Computed values

r2SCAN gives Ni3Pt2Ga2 in C2/m, #12 a smallest nickel–nickel separation d_min of 2.44 angstrom, a shortest Ni–Ga bond length of 2.50 angstrom and a shortest Pt–Ga bond length of 2.51 angstrom. r²SCAN+rVV10 predicts that AgAuS in P21/m, #11 has a shortest Au–S bond length of 2.35 angstrom and a shortest Ag–S bond length of 2.51 angstrom. r²SCAN+rVV10 gives C12H12Cl2N2Zn in P21/m, #11 a shortest H–C bond length of 1.08 angstrom, a shortest N–C bond length of 1.34 angstrom, a shortest N–Zn bond length of 2.04 angstrom and a shortest Zn–Cl bond length of 2.20 angstrom. r2SCAN predicts that beta-DyAl3 in R-3m, #166 has a smallest aluminum–aluminum separation d_min of 2.71 angstrom and a shortest Dy–Al bond length of 2.96 angstrom.